First-principles data

harmonic transition-state theory on RPBE//rev-vdW-DF2 predicts that the reaction Rh(hfac)(CO)2* → Rh(CF3C(O)CC(CF3)O)(CO)2* + H* on Rh(111) precovered with 5.7 NH per nm² (1.57 nm² cell, hfac: hexafluoroacetylacetonate) (remark: the barrier may be too high, as the path starts above the reactants' lowest state; may be too fast, as any rise to the separated fragments isn't counted) has a lg(k_fwd/s⁻¹) at 200 °C of -19.4, a lg(k_fwd/s⁻¹) at 300 °C of -13.8, a lg(k_fwd/s⁻¹) at 400 °C of -9.9 and a base-10 logarithm of the reaction probability per incident gas molecule at 300 °C, if not blocked by the layer of -29.1. r2SCAN+rVV10 gives a surface Ge atom (bonded to H, Si and Ge, and to Ru of the adsorbate; 1.4 Å below the adsorbate-free surface's top heavy atom) beside reacted RuO4 (split into O2Ru (on Ge and Si), O (on Si) and O (on Ge and Si)) on Si₀.₅Ge₀.₅(100) surface with OH bound to the Si atom and H to the Ge atom of each dimer, on alternating sides of the row (coverage 0.82 per nm²) (remark: one random arrangement of the alloy; other products may be lower) a d(Ge–H) of 1.55 Å, a d(Ge–Si) of 2.38 Å, a d_Ge-Ge of 2.44 Å and a d(Ge–Ru_ads) of 2.44 Å. r2SCAN ΔSCF on r2SCAN+rVV10 geometries gives a surface Hf atom (bonded to 3 O and 4 F, and to O of the adsorbate; 2.1 Å below the adsorbate-free surface's top heavy atom) beside intact adsorbed EtCOOH on F-terminated m-HfO₂(1̄11) (18.3 F nm⁻²) (coverage 0.76 per nm²) (remark: its lab check passed, but had no case like this; the surface is metastable, as it has a lower form; a bond of the surface opens; less sure for a transition metal in a compound) a Hf 4f7/2 binding energy shift relative to the substrate peak of 1.07 eV, a ΔBE_initial(Hf 4f7/2) vs. substrate peak of 0.84 eV and a final-state relaxation term in BE(Hf 4f7/2) − BE(substrate Hf 4f7/2) of 0.23 eV. RPBE ΔSCF on r2SCAN+rVV10 geometries gives a C atom (bonded to 3 H and C; one of 2 alike) of intact adsorbed acetylacetone (enol) on bare Al(111) (coverage 0.91 per nm²) (remark: not checked against measurements; the hole is probably overscreened in this small cell) a core-level C 1s binding-energy shift (relative to C bonded to 3 H and C in gaseous Hacac, a mean over 2 such atoms, after adding the adsorbate-free surface's work function) of -1.73 eV. DD-PBE0 gives (H₂)_i in a-InGaZnO₄ (mean over sites beside voids) (remark: a learned potential made the glass; not checked against measurements) a lowest single-jump migration energy Em of H₂ (charge 0) of 0.79 eV. rev-vdW-DF2//r2SCAN+rVV10 predicts that the reaction La* + 3 Cl* + 2 CF3COOH(g) → La vacancy + LaCl(CF3COO)2(g) + 2 HCl(g) at a top La atom (originally bonded to 8 Cl) on LaCl₃ surface with (101̄0) orientation (1.96 nm² cell) (remark: r2SCAN+rVV10 missed its lab check on which materials etch) has an energy change of the overall reaction per etched atom of 4.06 eV. transition-state theory with Eckart tunneling on ωB97M-V//ωB97X-D3(BJ) predicts that the gas-phase protolysis SiCl4 + CH3C(O)OH → SiCl3OC(CH3)(O) + HCl (remark: this method missed its lab check on rates; part of the path wasn't followed, so the barrier may be higher) has a log10 of the per-collision reaction probability at 100 °C in the high-pressure limit of -13.8, a log10 of the per-collision reaction probability at 200 °C in the high-pressure limit of -12.1, a log10 of the per-collision reaction probability at 300 °C in the high-pressure limit of -10.9 and a log10 of the per-collision reaction probability at 400 °C in the high-pressure limit of -10.1. r2SCAN gives a free-standing [111] NW (diameter 2.15 nm) of cubic scandium trialuminide (Pm3̄m, No. 221) (151 atoms per repeat, as Al113Sc38) (remark: this method missed its lab check on elements' work functions) a work function Φ of 3.81 eV. r2SCAN+rVV10 predicts that a wurtzite AlN(0001) capacitor with Ru(0001) electrodes under short-circuit boundary conditions (8 cation planes thick, hcp Ru strained to fit the film, abrupt single-domain model, with 1/3 N removed for each outermost cation at its top interface, polarized toward the top interface) (remark: not checked against measurements) has an E⊥ in the film (normal to the film plane, negative if opposing P) of -13.9 MV/cm. rev-vdW-DF2//r2SCAN+rVV10 gives the reaction PH2C(CH3)3(g) → PHC(CH3)3* + H* (dissociative adsorption; PHC(CH3)3 goes to the In atom and H to the P atom) at two bonded surface atoms (bare In and bare P) on clean cation-polar (A) InP(111)-2×2 surface (1.80 nm² cell) (remark: r2SCAN+rVV10 missed its lab check on barriers) an activation energy with respect to the adsorbed reactant of 1.09 eV, a transition-state energy relative to the separated reactants of 0.38 eV and a barrier for the reverse reaction of 0.93 eV. HSE06 on r2SCAN geometries predicts that an O atom (of a hydroxyl; neighbours Ga at 1.88 Å (which has 4 O), Ga at 1.95 Å (5 O); H at 1.011 Å; 1.01 Å from the defect) at interstitial H (charge +1; as a hydroxyl; nearest metals Ga at 2.3 Å, Ga at 2.5 Å, Ga at 2.5 Å, Ga at 2.9 Å and Zn at 3.0 Å) in amorphous oxide with a metal composition of In:Ga:Zn = 2:3:1 (remark: such values missed their lab check; a learned potential made the glass; includes a lasting rearrangement of the glass) has a nuclear quadrupole coupling constant C_Q of ¹⁷O of 6.03 MHz and an EFG asymmetry parameter η of 0.16. r2SCAN predicts that an added boron atom in amorphous Al₆₀Ti₄₀ (in one cell, at the highest saddle of the easiest endless path, with nearby atoms Al 2.13, Al 2.18, Ti 2.23, Ti 2.46, Ti 2.55, Ti 2.58 Å away) (remark: a learned potential made the glass) has an approximate partial molar volume of boron (per atom) of 6.9 Å³, a shift in the cell's net magnetic moment on B addition of -0.27 Bohr magnetons and a Δr_max over all host atoms (found for Al) of 1.49 Å. LAK on r2SCAN geometries gives an O atom (bonded to 3 Ga; 3.71 Å from the defect) at an O vacancy holding two H (charge +2; as one H on metal and a hydroxyl; the missing O was bonded to 3 Ga; nearest metals Ga at 1.9 Å, Ga at 2.3 Å, Ga at 2.5 Å, Ga at 2.7 Å and Ga at 2.9 Å) in amorphous Ga₂O₃ (remark: such values missed their lab check; a learned potential made the glass; the sign means little, as η is near 1) a nuclear quadrupole coupling constant C_Q of ¹⁷O of -4.19 MHz. optB88-vdW//rev-vdW-DF2 gives the reaction Ti(N(CH3)2)2Cl2(g) + 2 (CH3)2NNH2(g) → TiN(s) + 4 CH3NCH2(g) + 2 H2(g) + 1/6 N2(g) + 2 HCl(g) + 2/3 NH3(g) (remark: this method missed its lab check, putting depositions too far uphill) a ΔE_elec of reaction of 2.87 eV, a ΔG at 200 °C with each gas at 1 bar of -1.93 eV, a ΔG at 300 °C with each gas at 1 bar of -2.73 eV and a ΔG at 400 °C with each gas at 1 bar of -3.53 eV. RPBE on rescaled r2SCAN geometries predicts that a self-supporting film (orientation (0001), thickness 2.06 nm) of trigonal Pd₂Al₃ (P3̄m1, No. 164) (20 atomic layers, both faces Al-terminated and cut 1.02 Å above the next Pd layer) (remark: not checked against measurements) has a per-atom excess energy E_exc vs. bulk (0 K) of 0.130 eV atom⁻¹ and an energy relative to bulk, normalised to the nominal surface area (T = 0 K) of 1.31 J/m2. LAK ΔSCF on r2SCAN geometries gives a Ga atom (neighbours O at 1.79, 1.82, 1.84 and 1.90 Å; nearest metal In at 2.83 Å; 2.52 Å from the defect) at an O vacancy (charge +2; the missing O was bonded to 2 In, 1 Ga and 1 Zn; nearest metals Zn at 2.0 Å, Ga at 2.5 Å, In at 2.6 Å, In at 2.7 Å and Ga at 2.8 Å) in amorphous oxide with a metal composition of In:Ga:Zn = 2:1:2 (remark: not checked against measurements; a learned potential made the glass; without the cell's charged background, about 0.2 eV higher per unit of positive charge) a Ga 2p XPS binding energy shift vs. the mean over Ga atoms in the defect-free film of 0.26 eV. LC-ωPBE-D3(BJ)/SMD//B3LYP-D4 with no outer waters gives the aqueous ligand exchange [Pd(H₂O)₄]²⁺ + I⁻ → [PdI(H₂O)₃]⁺ + H₂O (remark: the same calculation in ωB97M-V/SMD missed its lab check; the method's mean absolute error on like measurements is 10.4 log units) a decadic logarithm of the complexation constant at 25 °C of 14.6. PBEsol predicts that the band of the antisymmetric Ru-N stretch of NH bonded to three Ru (2 modes per cell) at the reacting site after the step NH2* → NH* + H* (earlier: NH2 is adsorbed alone) on pristine Ru(0001) (1.0 nm² cell) (remark: the product may have lower forms) has an average bond length for the stretching mode of 1.997 Å. PBEsol on HSE06 geometries gives a substitutional scandium impurity at the silicon site (ScSi) in 4H-carborundum (P6₃mc, No. 186) (4H polytype, charge 0, spin 1/2, on the quasi-cubic site of Si, about Cs symmetry, nucleus: C with 4 Si at 1.90 to 1.93 Å, 3.18 Å from the atom with the most spin) a carbon-13 contact hyperfine coupling of 1.06 MHz, a b(¹³C) (where A∥ = a + 2b) of 3.84 MHz and a Voronoi spin population of the atom of 0.037 electrons. HSE06 predicts that a substitutional osmium impurity at the tin site (OsSn) in rutile tin(IV) oxide (P4₂/mnm, No. 136) (charge +1, spin 3/2, about D2h symmetry, nucleus: O with 3 Sn at 2.05 to 2.08 Å, 3.79 Å from the atom with the most spin, mean of 4 alike) has a PAW-sphere p spin population of the atom of 0.010 electrons. r2SCAN+rVV10 gives the etch step (*Ge)GeBr3 → *GeBr + GeBr2(g) (GeBr2 leaving) on Ge(111) with a monolayer of H (one on each outermost Ge atom) (1.25 nm² cell) (remark: its k-points omit Γ, so the gap may be too wide) a vacuum-aligned lowest unoccupied level of the product slab, free of gaseous products of -3.49 eV. HSE06 on r2SCAN geometries gives an O atom (bonded to 3 Ga; 2.63 Å from the defect) at an O vacancy holding one H (charge -1; as H on metal; the missing O was bonded to 2 In and 2 Ga; nearest metals In at 1.8 Å, Ga at 2.0 Å, In at 2.1 Å, Ga at 2.5 Å and Ga at 3.7 Å) in amorphous In-Ga-O with In:Ga = 1:2 (remark: such values missed their lab check; a learned potential made the glass; metals trap two of the electrons, and in HSE06 such forms are almost never as stable as charge +1) a nuclear quadrupole coupling constant C_Q of ¹⁷O of 6.45 MHz. harmonic transition-state theory on optB88-vdW//rev-vdW-DF2 gives the reaction W(CH3)6* + H* → W(CH3)5* + CH4* on W(110) (remark: the same calculation in rev-vdW-DF2 missed its lab check on barriers; the path may rise further; a lower path, on which other bonds change too, may exist; only an estimate, as no saddle converged; further bonds break past the saddle) a log10 of the forward rate constant in s⁻¹ at 200 °C, per site at unit coverages of 9.1, a log10 of the forward rate constant in s⁻¹ at 300 °C, per site at unit coverages of 9.7, a log10 of the forward rate constant in s⁻¹ at 400 °C, per site at unit coverages of 10.1 and a base-10 logarithm of the per-site reverse rate constant in s⁻¹ at 300 °C and unit coverages of -18.2. PBEsol gives Ti-doped monoclinic Hf₀.₅Zr₀.₅O₂ (P21/c) with 12.5% of cation sites substituted (clamped to the polar phase's (111) plane at -2% biaxial strain, in its own lowest orientation, one quasi-random Hf14Zr14Ti4O64 cell) (remark: not checked against measurements; the monoclinic phase is strongly distorted) a shortest axis of the pseudocubic unit cell of 5.012 Å, a middle pseudocubic lattice parameter of 5.114 Å and a max(apc, bpc, cpc) of 5.327 Å.